Calculated properties

a-GaZnO (Ga:Zn = 1:2), H atom (neighbours Ga at 1.66 Å (which has 3 O), Zn at 1.76 Å (3 O); nearest O at 2.64 and 2.77 Å) at an O vacancy holding one H (charge +1; as H on metal; the missing O was bonded to 1 Ga and 2 Zn; nearest metals Ga at 1.7 Å, Zn at 1.9 Å, Zn at 3.3 Å, Zn at 3.3 Å and Ga at 3.3 Å) by LAK on r2SCAN geometries (remark: such values missed their lab check, which had only other elements; a learned potential made the glass) → C_Q (e²qQ/h) of ²H 0.083 MHz, EFG asymmetry parameter η 0.11
amorphous 1:2:1 indium-gallium-zinc oxide, H atom (neighbours Ga at 1.55 Å (which has 3 O); nearest O at 2.73 and 2.77 Å) at an O vacancy holding one H (charge +1; as H on metal; the missing O was bonded to 1 In and 2 Ga; nearest metals Ga at 1.6 Å, Ga at 2.8 Å, In at 2.8 Å, In at 2.9 Å and Zn at 3.2 Å) by HSE06 on r2SCAN geometries (remark: such values missed their lab check, which had only other elements; a learned potential made the glass) → C_Q (e²qQ/h) of ²H 0.078 MHz, EFG asymmetry parameter η 0.09
amorphous 4:1:1 indium-gallium-zinc oxide, H atom (neighbours In at 1.82 Å (which has 4 O), In at 1.82 Å (2 O); nearest O at 2.45 and 2.66 Å) at an O vacancy holding one H (charge -1; as H on metal; the missing O was bonded to 3 In; nearest metals In at 1.4 Å, In at 2.2 Å, In at 2.6 Å, In at 3.6 Å and Ga at 3.8 Å) by DFT-r2SCAN (remark: such values missed their lab check, which had only other elements; a learned potential made the glass; metals trap two of the electrons, and in HSE06 such forms are almost never as stable as charge +1; includes a lasting rearrangement of the glass) → C_Q (e²qQ/h) of ²H 0.081 MHz, EFG asymmetry parameter η 0.17
a-GaZnO (Ga:Zn = 1:5), H atom (neighbours Zn at 1.61 Å (which has 3 O), Ga at 1.84 Å (4 O); nearest O at 2.44 and 2.51 Å) at an O vacancy holding one H (charge -1; as H on metal; the missing O was bonded to 1 Ga and 3 Zn; nearest metals Ga at 1.6 Å, Zn at 1.8 Å, Zn at 2.1 Å, Zn at 2.7 Å and Ga at 3.2 Å) by DFT-r2SCAN (remark: such values missed their lab check, which had only other elements; a learned potential made the glass; metals trap two of the electrons, and in HSE06 such forms are almost never as stable as charge +1) → C_Q (e²qQ/h) of ²H 0.047 MHz, EFG asymmetry parameter η 0.80
a-GaZnO (Ga:Zn = 1:1), H atom (neighbours Ga at 1.66 Å (which has 3 O), Ga at 1.92 Å (4 O), Zn at 2.21 Å (4 O); nearest O at 2.39 and 2.45 Å) at an O vacancy holding one H (charge +1; as H on metal; the missing O was bonded to 2 Ga and 1 Zn; nearest metals Ga at 1.8 Å, Ga at 1.9 Å, Zn at 2.6 Å, Zn at 2.9 Å and Ga at 3.3 Å) by LAK on r2SCAN geometries (remark: such values missed their lab check, which had only other elements; a learned potential made the glass) → C_Q (e²qQ/h) of ²H 0.080 MHz, EFG asymmetry parameter η 0.14
In2O3 with an amorphous structure, H atom (neighbours In at 1.81 Å (which has 5 O), In at 2.02 Å (5 O); nearest O at 2.37 and 2.48 Å) at interstitial H (charge -1; as H on metal; nearest metals In at 1.8 Å, In at 2.0 Å, In at 2.9 Å, In at 3.1 Å and In at 3.1 Å) by LAK on r2SCAN geometries (remark: such values missed their lab check, which had only other elements; a learned potential made the glass; usually not the lowest form at this charge; includes a lasting rearrangement of the glass) → C_Q (e²qQ/h) of ²H 0.042 MHz, EFG asymmetry parameter η 0.57
amorphous 2:1:3 indium-gallium-zinc oxide, H atom (of a hydroxyl; nearest O at 0.987 and 1.62 Å; its O has Ga at 1.88 Å (which has 3 O), Ga at 1.96 Å (5 O)) at interstitial H (charge -1; as a hydroxyl; nearest metals Zn at 2.4 Å, Ga at 2.5 Å, Ga at 2.5 Å, Ga at 2.6 Å and Zn at 3.3 Å) by HSE06 on r2SCAN geometries (remark: such values missed their lab check, which had only other elements; a learned potential made the glass; metals trap two of the electrons, and in HSE06 such forms are almost never as stable as charge +1; includes a lasting rearrangement of the glass) → C_Q (e²qQ/h) of ²H 0.216 MHz, EFG asymmetry parameter η 0.10
InGaZnO4 with an amorphous structure, H atom (neighbours Zn at 1.61 Å (which has 3 O), Ga at 1.90 Å (5 O); nearest O at 2.55 and 2.55 Å) at an O vacancy with one H 2.2 Å away (charge -1; as H on metal; the missing O was bonded to 1 In, 1 Ga and 1 Zn; the metals nearest to the vacant site are In at 1.6 Å, Ga at 1.7 Å, Zn at 2.5 Å, Zn at 2.7 Å and Ga at 3.7 Å) by HSE06 on r2SCAN geometries (remark: such values missed their lab check, which had only other elements; a learned potential made the glass; metals trap two of the electrons, and in HSE06 such forms are almost never as stable as charge +1) → C_Q (e²qQ/h) of ²H 0.063 MHz, EFG asymmetry parameter η 0.33
a-InGaO (In:Ga = 1:2), H atom (neighbours Ga at 1.72 Å (which has 4 O), In at 1.93 Å (5 O); nearest O at 2.49 and 2.56 Å) at interstitial H (charge -1; as H on metal; nearest metals Ga at 1.7 Å, In at 1.9 Å, Ga at 3.0 Å, Ga at 3.3 Å and In at 3.3 Å) by HSE06 on r2SCAN geometries (remark: such values missed their lab check, which had only other elements; a learned potential made the glass; usually not the lowest form at this charge) → C_Q (e²qQ/h) of ²H 0.065 MHz, EFG asymmetry parameter η 0.21
a-InGaO (In:Ga = 2:1), H atom (of a hydroxyl; nearest O at 0.983 and 1.82 Å; its O has Ga at 1.93 Å (which has 5 O), In at 2.21 Å (6 O), Ga at 2.34 Å (5 O)) at interstitial H (charge +1; as a hydroxyl; nearest metals Ga at 2.4 Å, In at 2.6 Å, Ga at 2.8 Å, Ga at 2.9 Å and In at 3.0 Å) by HSE06 on r2SCAN geometries (remark: such values missed their lab check, which had only other elements; a learned potential made the glass) → C_Q (e²qQ/h) of ²H 0.238 MHz, EFG asymmetry parameter η 0.09
amorphous 3:1:1 indium-gallium-zinc oxide, H atom (neighbours Zn at 1.63 Å (which has 3 O), In at 1.77 Å (4 O); nearest O at 2.36 and 2.53 Å) at an O vacancy holding one H (charge -1; as H on metal; the missing O was bonded to 2 In and 2 Zn; nearest metals Zn at 1.7 Å, In at 1.9 Å, Zn at 2.2 Å, In at 2.4 Å and Zn at 3.3 Å) by DFT-r2SCAN (remark: such values missed their lab check, which had only other elements; a learned potential made the glass; it may ionize in a larger cell; metals trap two of the electrons, and in HSE06 such forms are almost never as stable as charge +1) → C_Q (e²qQ/h) of ²H 0.094 MHz, EFG asymmetry parameter η 0.20
amorphous In-Ga-Zn oxide (In:Ga:Zn = 1:1:4), H atom (neighbours Zn at 1.64 Å (which has 3 O), Zn at 1.78 Å (5 O); nearest O at 2.54 and 2.69 Å) at interstitial H (charge -1; as H on metal; nearest metals Zn at 1.6 Å, Zn at 1.8 Å, Zn at 2.7 Å, Zn at 3.0 Å and Ga at 3.1 Å) by HSE06 on r2SCAN geometries (remark: such values missed their lab check, which had only other elements; a learned potential made the glass; usually not the lowest form at this charge) → C_Q (e²qQ/h) of ²H 0.052 MHz, EFG asymmetry parameter η 0.64